Computed values

Compound & Case & Functional & Remark & Thermochemical threshold energy at 0 K [eV] \\
\hline
the gas-phase dissociative ionization e⁻ + AuCl → Au⁺ + Cl + 2 e⁻ & - & PBE0-D3(BJ)//ωB97X-D3(BJ) & not checked against measurements & 12.19 \\
electron ionization of gaseous CHF$_{2}$CF$_{2}$CHF$_{2}$ with neutral loss of CHF$_{2}$CF$_{2}$ to leave CHF$_{2}$⁺ and 2 free electrons & parent molecule: 1,1,2,2,3,3-hexafluoropropane & r²SCAN-D4//ωB97X-D3(BJ) & - & 12.41 \\
electron-impact fragmentation of TeO$_{2}$F$_{2}$ gas into a rearranged TeO$_{2}$F⁺ cation and the atomic anion F⁻ & - & CCSD(T)//ωB97X-D3(BJ) & not checked against measurements & 10.25 \\
gas-phase ion-pair formation e⁻ + SiF2(OiPr) → SiF(OiPr)⁺ + F⁻ + e⁻ & - & CCSD(T)//ωB97X-D3(BJ) & not checked against measurements & 10.42 \\
dissociative electron attachment to gas-phase MgClI yielding I⁻ and MgCl & - & r²SCAN-D4//ωB97X-D3(BJ) & not checked against measurements & 0.35 \\
the gas-phase dissociative ionization e⁻ + SnH3(NH2) → SnH2(NH2) + H⁺ + 2 e⁻ & - & r²SCAN-D4//ωB97X-D3(BJ) & not checked against measurements & 16.52 \\
e + IrO$_{2}$H → O + Ir(O)H+ + 2e (dissociative ionization, gas phase) & - & r²SCAN-D4//ωB97X-D3(BJ) & not checked against measurements & 15.47 \\
the gas-phase ion-pair formation e⁻ + Zn(SMe)2 → Zn(SMe)⁺ + SMe⁻ + e⁻ & - & B2GP-PLYP-D3(BJ)//ωB97X-D3(BJ) & not checked against measurements & 9.27 \\
gas-phase reaction e + W(N$_{2}$) → W⁺ + N$_{2}$ + 2e & - & r²SCAN-D4//ωB97X-D3(BJ) & not checked against measurements; a ground state's spin is unsure & 8.46 \\
the gas-phase dissociative ionization e⁻ + AlCl2(AsH3) → AlCl2 + AsH3⁺ + 2 e⁻ & - & CCSD(T)//ωB97X-D3(BJ) & not checked against measurements & 10.08 \\
neutral F loss channel in DEA to gaseous CH$_{2}$FCHF$_{2}$ leaving CH$_{2}$FCHF⁻ as a loosely bound complex & parent molecule: 1,1,2-trifluoroethane & ωB97M-V//ωB97X-D3(BJ) & not checked against measurements & 2.96 \\
the gas-phase ion-pair formation e⁻ + BMeCl2 → BCl2⁺ + CH3⁻ + e⁻ & - & CCSD(T)//ωB97X-D3(BJ) & not checked against measurements & 11.78 \\
gas-phase dissociative electron attachment e⁻ + Ru(allyl)I(CO)3 → Ru(allyl)I(CO)2⁻ + CO & - & B2GP-PLYP-D3(BJ)//ωB97X-D3(BJ) & not checked against measurements & -0.49 \\
gas-phase dissociative ionization e⁻ + PH2(OtBu) → PH2 + OtBu⁺ (rearranged) + 2 e⁻ & - & PBE0-D3(BJ)//ωB97X-D3(BJ) & not checked against measurements & 9.09 \\
gas-phase dissociative ionization e⁻ + Ti(SiMe3)Cl3 → Ti(SiMe3)Cl2⁺ (rearranged) + Cl + 2 e⁻ & - & B2GP-PLYP-D3(BJ)//ωB97X-D3(BJ) & not checked against measurements; a ground state's spin is unsure & 11.35 \\
gas-phase dissociative electron attachment e⁻ + ZrCl2(NEtMe) → ZrCl2⁻ + NEtMe & - & ωB97M-V//ωB97X-D3(BJ) & not checked against measurements & 2.52 \\
gas-phase dissociative ionization e⁻ + SnMe(OH)3 → Sn(OH)3⁺ + CH3 + 2 e⁻ & - & ωB97M-V//ωB97X-D3(BJ) & not checked against measurements & 11.01 \\
gas-phase ion-pair formation e⁻ + Ir(MeCp)(C4H6) → Ir(C4H6)⁺ + MeCp⁻ + e⁻ & ligand: butadiene & r²SCAN-D4//ωB97X-D3(BJ) & not checked against measurements & 10.10 \\
gas-phase dissociative electron attachment e⁻ + TiCl(NMe2)2 → Ti(NMe2)2 + Cl⁻ & - & PBE0-D3(BJ)//ωB97X-D3(BJ) & not checked against measurements & 1.54 \\
e + LaO(OH) → O + La(OH)+ + 2e (dissociative ionization, gas phase) & - & PBE0-D3(BJ)//ωB97X-D3(BJ) & not checked against measurements & 12.39 \\
gas-phase dissociative ionization e⁻ + Pt(MeCp) → Pt⁺ + MeCp + 2 e⁻ & - & B2GP-PLYP-D3(BJ)//ωB97X-D3(BJ) & not checked against measurements & 11.71 \\
gas-phase dissociative electron attachment e⁻ + GeCl3(OSiMe3) → GeCl2(OSiMe3)⁻ + Cl & - & ωB97M-V//ωB97X-D3(BJ) & not checked against measurements & 0.24 \\
gas-phase dissociative electron attachment e⁻ + PH2(OiPr) → PH(OiPr) + H⁻ & - & ωB97M-V//ωB97X-D3(BJ) & not checked against measurements & 2.51 \\
dissociative electron attachment to gas-phase OsS$_{2}$ yielding S⁻ and OsS & - & B2GP-PLYP-D3(BJ)//ωB97X-D3(BJ) & not checked against measurements & 3.17 \\